Simulation summary

When an interstitial carbon atom (Cᵢ) in NTa (P6̄m2, #187) (most stable site, C takes a site of N and pushes that atom out, C next to 1 N, host N displaced off the lattice sites) is calculated with r2SCAN meta-GGA (remark: rough, from a coarse k-mesh), the relaxation volume is 13.0 Å³.
When the reaction Si-CH3 + HBr → Si-Br + CH4 of one molecule with one Si-CH3 bond in OSG (SiCOH) with two methyl groups per three Si atoms (modeled as Si₂₇C₁₈O₄₅H₅₄) (at the saddle point for one representative bond, initial d(Si–C) = 1.83 Å, attacked Si bound to 3 O + 1 C, leaving C to 3 H + 1 Si, initial angles to the bond at C = 109°, 110°, 113°) is calculated with r2SCAN+rVV10 (remark: the glass is a bond-switching model; other bonds change too), the imaginary wavenumber with the rest of the glass held still is 208 cm-1, the distance from the attacked Si to the leaving C is 2.20 Å, the distance from the attacked Si to the molecule's Br is 2.80 Å, the distance from the molecule's Br to the transferred H is 2.03 Å and the distance from the leaving C to the transferred H is 1.20 Å.
When the band of the O-H stretch of hydrogen-bonded OH bonded to three Al (5 modes per cell) on hydroxylated α-Al2O3(1-102), with 4.1 terminal OH and 4.1 bridging OH per nm² (1.2 nm² cell) is calculated with r2SCAN+rVV10 (remark: such values missed their lab check in r2SCAN+rVV10), the harmonic wavenumber of the band's lowest mode is 2855 cm-1 and the harmonic wavenumber of the band's highest mode is 2866 cm-1.
When the etch step (*O)2(*S)SiF + H(g) → (*O)(*S)SiF• + *OH (H• breaking the Si-O back bond, from the O side; S in place of one of the site's O neighbours) on hydroxylated α-cristobalite SiO₂(101) surface with a single-silanol density of 4.9 OH/nm² (surface area of 1.63 nm² per cell) is calculated with HSE06-D3(BJ)//r2SCAN+rVV10 (remark: this method missed its lab check on barriers; a lower path may exist; semilocal DFT tends to lower or remove radicals' barriers), the activation barrier (from the adsorbed state) is 1.63 eV, the transition-state energy (relative to the separated reactants) is 1.60 eV, the reverse barrier is 0.78 eV and the overall barrier (largest rise from any state to a later one) is 1.63 eV.
We ran RPBE ΔSCF on r2SCAN+rVV10 geometries on a surface O atom (bonded to 3 Ru, and to Zr of the adsorbate; 0.1 Å above the adsorbate-free surface's top heavy atom) beside intact adsorbed Zr(NMe2)4 on Ru(0001) with a quarter monolayer of atomic oxygen adsorbed at hcp hollows in a (2×2) arrangement (θ = 0.99 nm⁻²) (remark: its lab check passed, but had no case like this) and found that its core-level O 1s binding energy (from the Fermi level, calibrated to one measured line) is 530.46 eV.
We ran binary-encounter-Bethe (BEB) theory on Hartree-Fock orbitals with an ωB97M-V threshold on gaseous P(SH)3 (name: tris(sulfanyl)phosphine) (remark: not checked against measurements) and found that its electron-impact ionization rate coefficient (Maxwellian electrons, kT = 2 eV) is 6.3e-16 m³/s, its electron-impact ionization rate coefficient (Maxwellian electrons, kT = 3 eV) is 4.5e-15 m³/s, its electron-impact ionization rate coefficient (Maxwellian electrons, kT = 5 eV) is 2.6e-14 m³/s and its electron-impact ionization rate coefficient (Maxwellian electrons, kT = 10 eV) is 1.2e-13 m³/s.
When pseudomorphic Zn on bare TiN(100) is calculated with RPBE (remark: the same calculation in r2SCAN+rVV10 missed its lab check on wetting), the energy per atom to add monolayer 1 from the unstrained bulk metal (negative if it wets) is 0.44 eV, the change in surface energy from the first monolayer, against the bulk metal is 0.80 J/m² and the binding energy per atom of the first monolayer against free atoms (positive if bound) is 0.30 eV.
When the initial uptake of tricarbonyl(trimethylenemethane)ruthenium after the inhibitor trichloro(propyl)silane (100 Pa; a full layer wherever it stays) on bare TiN(100) against amorphous SiO₂ terminated by 4.1 OH per nm² (precursor partial pressure 10 Pa) is calculated with transition-state theory on optB88-vdW//r2SCAN+rVV10 (no better than guessing on published processes) (remark: r2SCAN+rVV10 missed its lab check on sticking probabilities; first steps on ideal surfaces, not a film's selectivity; one patch of a glass that a learned potential made; the reference surface relaxed to a lower form; the slab has a lower form; this approach missed its lab check on selectivity; uptake on TiN(100) is rough), the log10 of the uptake rate on TiN(100) over that on SiO2 (150 °C) is -5.9.
When rutile TiO2 with 2 Al for Ti and 1 O vacancy in 16 formula units (lowest arrangement found, (001) film at 0% biaxial strain, space group Fmm2, the ideal rutile cell's axes a ≤ b, single domain at 0 K and fixed strain) is calculated with r2SCAN+rVV10 with PBEsol's Born charges and ε∞ (remark: this method missed its lab check; a very soft mode makes the permittivity uncertain normal to the film; functionals disagree over twofold along one direction; functionals disagree on whether it's polar; the cell is polar, so this may be a frozen ferroelectric's response; undoped rutile TiO2 comes out much too soft), the mean static permittivity is 372, the static permittivity normal to the film is 930, the static permittivity along a is 95.4, the static permittivity along b is 95.4 and the static permittivity along c is 930.
We ran PBEsol ΔSCF on r2SCAN+rVV10 geometries on a Cl atom (bonded to 2 Zr of the surface) of the adsorbed product of the step MoO2Cl2 → MoO2Cl* + Cl* on pristine monoclinic ZrO₂(1̄11) (θ = 0.75 nm⁻²) (remark: its lab check passed, but had no case like this; the product may have lower forms) and found that its core-level Cl 2p3/2 binding energy (from the vacuum level of the adsorbate-free surface, calibrated to one measured line) is 203.29 eV.
We ran PBE0-D3(BJ) on the gas-phase reaction Ti(NH2)(NMe2)3 → Ti(NH2)(NMe2)2 + NMe2 and found that its Ti-N distance to the leaving ligand in the reactant is 1.900 Å, its total Wiberg-Mayer bond order to the leaving ligand is 0.98, its relaxed force constant of the bond that breaks is 312 N/m, its Bader charge on the leaving ligand in the reactant is -0.52 e and its electronic dissociation energy to unrelaxed fragments is 348 kJ/mol.
We ran r2SCAN meta-GGA on a substitutional carbon impurity at the oxygen site (C_O) in hexagonal La₂O₃ (lowest-energy structure taken separately for each charge) (remark: the supercell may bias an open shell's anisotropy; not checked against measurements) and found that its slope of the formation energy with tensile biaxial strain in the (001) plane (charge -1, Fermi level at the valence band top) is -68 meV/% and its slope of the formation energy with tensile strain under uniaxial stress along [100] (charge -1, Fermi level at the valence band top) is -13 meV/%.
When an In atom (bonded to 5 O and 1 H; to 6 O without the defect; 2.19 Å from the defect) at interstitial H (charge -1; as H on metal; nearest metals In at 1.9 Å, In at 2.2 Å, In at 2.6 Å, In at 3.2 Å and In at 3.3 Å) in amorphous InGaZnO_x (In/Ga/Zn molar ratio 10/1/1) is calculated with LAK on r2SCAN geometries (remark: such values missed their lab check, which had only other elements; a learned potential made the glass; usually not the lowest form at this charge), the quadrupole coupling C_Q of ¹¹⁵In is -253 MHz.
When the gas-phase dissociation ZnMe(SMe)⁺ → Zn(SMe) + CH3⁺ is calculated with ωB97M-V//ωB97X-D3(BJ) (remark: not checked against measurements), the dissociation energy at 0 K is 4.32 eV.
When the gas-phase reaction MoCl5(NH3) → MoCl5 + NH3 is calculated with a collision-limit estimate on r2SCAN-D4//PBE0-D3(BJ) (remark: not checked against measurements), the log10 of an upper bound on the high-pressure rate constant in s⁻¹ (200 °C) is 6.8, the log10 of an upper bound on the high-pressure rate constant in s⁻¹ (300 °C) is 8.8 and the log10 of an upper bound on the high-pressure rate constant in s⁻¹ (400 °C) is 10.1.
When Se-substitutional Cu in freestanding ML 2H-MoSe₂ is calculated with dielectric-dependent range-separated hybrid r2SCAN, the most stable charge with Fermi level in mid gap is 0.00 e, the highest stable charge is 1 e and the lowest stable charge is -1 e.